First-principles data

When the reaction Si-O + NH3 → Si-NH2 + H-O of one molecule with one Si-O bond in non-crystalline silicon oxycarbide containing 9 atom % C but no H (simulation cell Si₄₂C₁₀O₆₄) (attack on Si bonded to 4 O, cleaving one typical 1.61 Å bond to O that bridges 2 Si at 129°) is calculated with PBE0-D3(BJ) on r2SCAN+rVV10 geometries (remark: barely checked against measurements; the glass is a bond-switching model; probably about 0.2 eV too low, to judge by coupled cluster on molecules; the attacked bond doesn't fully break), the E_TS (vs. free gas + empty glass) is 1.68 eV and the energy barrier relative to the most stable pre-reaction complex at the bond is 2.11 eV.

When the gas-phase reaction SiMe(NMe2)3 + H2O → Si(NMe2)3(OH) + CH4 is calculated with r2SCAN-D4//PBE0-D3(BJ), the heat of reaction at 298 K (ΔH, negative if exothermic) is -119.9 kJ mol⁻¹.

We ran ωB97M-V//ωB97X-D3(BJ) on the gas-phase ion-pair formation e⁻ + SiHMeCl → SiMeCl⁺ + H⁻ + e⁻ (remark: not checked against measurements) and found that its thermochemical threshold at 0 K is 10.09 eV.

When a Cl atom (bonded to Mo; Cl-Mo 2.30 Å; one of 2 alike) of intact adsorbed MoOCl4 on surface of dried amorphous SiO₂, with exposed Si atoms under strain and 1.4 free OH per square nanometre (adsorption density 0.69 nm⁻²) is calculated with PBEsol ΔSCF on r2SCAN+rVV10 geometries (remark: its lab check passed, but had no case like this; one small patch, and a learned potential made the glass; the surface is metastable, as it has a lower form; at best metastable, as a reacted form is lower; less sure, as electrons probably drifted into a level that the hole pulls down), the Cl 2p3/2 XPS binding energy referred to the vacuum level of the surface before adsorption and calibrated to a single measured peak is 205.44 eV.

We ran r2SCAN on an In atom (neighbours O at 2.11, 2.12, 2.17, 2.20, 2.25 and 2.54 Å; nearest metal In at 3.21 Å; 2.58 Å from the defect) at interstitial H (charge +1; as a hydroxyl; nearest metals In at 2.6 Å, In at 2.6 Å, In at 2.6 Å, In at 3.1 Å and In at 3.5 Å) in amorphous In2O3 (remark: such values missed their lab check, which had only other elements; a learned potential made the glass) and found that its QCC C_Q for In-115 is 215 MHz and its η_Q is 0.69.

We ran vdW-DF2 on SiBr₄ on θ = 0.25 ML O (fcc hollows, 2×2) on Ir(111) (coverage 0.98 per nm², reacted: split into SiBr2 (on Ir and O) and 2 × Br (on Ir), 2 Br-Si bonds opened) (remark: not checked against measurements; other products may be lower) and found that its reactive chemisorption energy, gas-phase reference (negative = exothermic) is -2.00 eV.

We ran LAK on r2SCAN geometries on a Ga atom (bonded to 4 O; 3.87 Å from the defect) at interstitial H (charge -1; as H on metal; nearest metals Zn at 1.6 Å, Ga at 2.2 Å, Ga at 2.4 Å, Ga at 2.9 Å and Ga at 3.0 Å) in a-Ga-Zn-O (cation ratio Ga:Zn = 1:1) (remark: such values missed their lab check; a learned potential made the glass; usually not the lowest form at this charge) and found that its ⁷¹Ga QCC (C_Q) is 8.2 MHz.

When an O atom (bonded to 1 In and 2 Ga; 2.98 Å from the defect) at an O vacancy (charge 0; the missing O was bonded to 1 Ga and 2 Zn; nearest metals Zn at 1.5 Å, Ga at 1.6 Å, Zn at 1.8 Å, Zn at 3.4 Å and In at 3.6 Å) in amorphous InGaZnO_x (In/Ga/Zn molar ratio 1/1/4) is calculated with r2SCAN (remark: such values missed their lab check; a learned potential made the glass), the NQCC C_Q for ¹⁷O is 5.17 MHz and the η_Q is 0.69.

When a free-standing 0.68 nm thick (110) film of WSi₂ in I4/mmm (slab of 3 atomic layers, ordered H adlayer (5.6 atoms/nm²) on the top surface, 300 K, transport along [11̄1̄]) is calculated with PBEsol + non-self-consistent spin-orbit coupling on rescaled r2SCAN geometries (remark: not checked against measurements), the width-normalized ballistic conductance at ΔE_F = -0.2 eV is 6.24 G₀/nm, the width-normalized ballistic conductance at ΔE_F = -0.1 eV is 6.49 G₀/nm, the width-normalized ballistic conductance at ΔE_F = +0.1 eV is 4.05 G₀/nm and the width-normalized ballistic conductance at ΔE_F = +0.2 eV is 3.65 G₀/nm.

When LuAu₄ in I4/m (r2SCAN-relaxed structure) is calculated with PBEsol, the ballistic conductance per unit area across the (001) plane is 0.447 ×10¹⁵ S/m², the ballistic conductance per unit area across the (100) plane is 0.439 ×10¹⁵ S/m², the ballistic conductance per unit area across the (110) plane is 0.447 ×10¹⁵ S/m², the ballistic conductance per unit area across the (101) plane is 0.470 ×10¹⁵ S/m² and the ballistic conductance per unit area across the (111) plane is 0.476 ×10¹⁵ S/m².

When the isolated neutral F–Rh diatomic system (lowest electronic state obtained, classical binary collision, repulsive part of the potential only, fluorine on rhodium at rest, incident energy in the lab frame) is calculated with scalar-relativistic r2SCAN (remark: not checked against measurements), the nuclear stopping cross-section ε_n at an incident energy of 118 eV is 86.4 eV Å², the nuclear stopping cross-section ε_n at an incident energy of 355 eV is 156 eV Å², the nuclear stopping cross-section ε_n at an incident energy of 1185 eV is 271 eV Å² and the nuclear stopping cross-section ε_n at an incident energy of 3554 eV is 378 eV Å².

When SiI4 adsorbed on Si-terminated C49-TiSi2(021) (axes a < c < b) is calculated with RPBE//rev-vdW-DF2 (remark: the same calculation in rev-vdW-DF2 missed its lab check; some starts fell apart, so it may be short-lived), the E_ads (negative if bound) is 0.29 eV and the ΔE_form with HI, SiH₄ and H₂ gases as the energy reference is -2.03 eV.

We ran LAK on r2SCAN geometries on a Ga atom (neighbours O at 1.81, 1.83 and 1.84 Å; nearest metal Ga at 2.88 Å; 1.81 Å from the defect) at an O vacancy (charge +1; the missing O was bonded to 2 Ga and 1 Zn; nearest metals Ga at 1.4 Å, Ga at 1.8 Å, Zn at 2.6 Å, Ga at 3.5 Å and Zn at 3.6 Å) in a-Ga-Zn-O (cation ratio Ga:Zn = 2:1) (remark: a learned potential made the glass; this form is never the stable one in HSE06) and found that its s-like net spin within the atom's PAW radius is 0.047 electrons, its p spin population ρ_p inside the atom's PAW sphere is 0.073 electrons and its n_d↑ − n_d↓ in the atom's PAW sphere is 0.015 electrons.

When the isolated neutral Sb–Au diatomic system (pair potential normalized to the Coulomb repulsion of the bare nuclei, lowest electronic state obtained) is calculated with scalar-relativistic r2SCAN (remark: not checked against measurements), the screening function of the repulsive pair potential at 1.5 Å is 0.000911, the screening function of the repulsive pair potential at 1.6 Å is 0.000594, the screening function of the repulsive pair potential at 1.8 Å is 0.000210, the screening function of the repulsive pair potential at 2 Å is 2.05e-05, the screening function of the repulsive pair potential at 2.2 Å is -6.81e-05 and the screening function of the repulsive pair potential at 2.4 Å is -0.000104.

We ran PBE0-D3(BJ)/SMD//B3LYP-D4 on the aqueous cleavage of the Si-Cl bond of Si(OH)3-Cl by HF2⁻ (3 further explicit waters, etchant at 1 mol/L, an alternative to the lowest path found, direct path with no adduct) (remark: this method missed its lab check) and found that its ΔG‡ at 25 °C (maximum rise in G from the reactants or any prior minimum) is 40.1 kJ mol⁻¹.

We ran HSE06 on r2SCAN geometries on a Zn atom (neighbours O at 1.86, 1.91 and 1.93 Å; nearest metal Ga at 3.03 Å; 2.18 Å from the defect) at an O vacancy (charge +1; the missing O was bonded to 1 In, 2 Ga and 1 Zn; nearest metals Ga at 1.7 Å, Zn at 2.2 Å, In at 2.6 Å, Ga at 2.8 Å and Ga at 3.1 Å) in amorphous InGaZnO_x (In/Ga/Zn molar ratio 1/3/6) (remark: a learned potential made the glass; this form is never the stable one in HSE06) and found that its s-like net spin within the atom's PAW radius is 0.006 electrons, its p spin population ρ_p inside the atom's PAW sphere is 0.011 electrons and its n_d↑ − n_d↓ in the atom's PAW sphere is 0.006 electrons.

We ran r2SCAN+rVV10//rev-vdW-DF2 on CH₃CHC(O)CHCHCHC on Rh(111) (remark: the same calculation in rev-vdW-DF2 missed its lab check; the slab's lower magnetic state isn't used) and found that its ΔE_form with CH₄, H₂O and H₂ gases as the energy reference is 6.40 eV.

When Zn hopping between interstitial positions in beta-Ga₂O₃ in C2/m (path: the lowest for long-range travel along one line, charge +2) is calculated with r2SCAN (remark: a rival form or path lies close; an unconfirmed saddle; not checked against measurements), the migration volume (positive if pressure raises the barrier) is -3.1 Å³, the biaxial strain sensitivity of the activation energy for migration, (001) plane, tension positive is -78 meV/% and the strain derivative of the migration barrier for uniaxial stress along [100] (tensile strain positive) is -29 meV/%.

We ran r2SCAN ΔSCF on the V_{Ga}-Si_{Ga} associate in wurtzite GaN (charge -2, atom: N with 3 Ga at 1.84 to 1.85 Å, 2.1 Å from the defect) (remark: such values missed their lab check) and found that its N 1s core-electron binding energy shift (ΔCEBE) relative to the pristine lattice is -2.19 eV, its initial-state term of ΔE_B(N 1s) (defective minus perfect crystal) is -2.25 eV and its core-hole screening component of the nitrogen 1s XPS chemical shift vs. the defect-free crystal is 0.06 eV.

When the point defect H_{C} in 3C-SiC in F4̄3m (charge state +1, off-site H (interstitial–vacancy-like), free-carrier scattering neglected, defect concentration 1×10²⁰ cm⁻³) is calculated with PBEsol (partly with r2SCAN force constants) + T-matrix and Boltzmann transport (remark: the same calculation in r2SCAN missed its lab check on dopants that give free carriers; may not be converged in the phonon mesh; from a small supercell, whose images affect the defect strongly), the lattice thermal conductivity κ_L at 300 K in the mass-only approximation for defect scattering is 456 W m-1 K-1.

When Ta₃Be₂ in P4/mbm (single-crystalline, (001) top surface, in-plane current with I ⟂ [100], specularity parameter p = 0 at all surfaces) is calculated with r2SCAN + a Boltzmann size-effect model (remark: not checked against measurements; its bulk resistivity comes from a calculation that missed its lab check; the phonons aren't converged), the ρ_film (5 nm, 295 K) is 50.6 uOhm cm, the ρ_film (10 nm, 295 K) is 44.3 uOhm cm and the ρ_film (20 nm, 295 K) is 41.2 uOhm cm.

When Si on Ga's site next to interstitial F in InGaZnO4 in P2/m (Ga and Zn ordered in rows, charge +1, spin 1/2, about C1 symmetry, nucleus: Si with 4 O at 1.64 to 1.68 Å, part of the defect, 4.23 Å from the atom with the most spin) is calculated with HSE06 (remark: a lower, rearranged state exists), the spin density integrated over the atom's Voronoi cell is 0.000 electrons.

When an O atom (bonded to 2 Ga and 1 Zn at 1.85 to 1.96 Å) in amorphous In-Ga-Zn oxide (In:Ga:Zn = 1:2:1) (defect-free, quenched sample 1) is calculated with r2SCAN (remark: such values missed their lab check; a learned potential made the glass), the NQCC C_Q for ¹⁷O is 4.70 MHz and the η_Q is 0.45.

We ran PBEsol on the point defect Hᵢ in hexagonal La₂O₃ (at the lowest point of the migration energy curve) (remark: a rival form or path lies close; not checked against measurements) and found that its algebraically smallest eigenvalue of P_ij, the elastic dipole tensor, in the +1 charge state with E_F at the valence-band edge (positive if the crystal expands) is 1.2 eV, its intermediate principal value of the force dipole tensor (elastic dipole, positive for dilation of the crystal) in the +1 charge state, E_F at the valence band top is 4.4 eV and its maximum principal elastic dipole, charge +1, E_F − E_VBM = 0 (positive for expansion) is 8.7 eV.